the reaction MoH2Cp2* → MoHCp2* + H* on Mo(110) precovered with 1.1 (Cp) per nm² (1.75 nm² cell) was studied in harmonic transition-state theory on optB88-vdW//rev-vdW-DF2 (remark: the same calculation in rev-vdW-DF2 missed its lab check on clean surfaces' barriers; it may split as it lands; the barrier may be far too high, as the path may not begin at the reactant's lowest pose; only an estimate, as no saddle converged; may be too fast, as any rise to the separated fragments isn't counted), where its log10 of the forward rate constant in s⁻¹ at 200 °C equals 10.1, its log10 of the forward rate constant in s⁻¹ at 300 °C equals 10.8 and its log10 of the forward rate constant in s⁻¹ at 400 °C equals 11.2.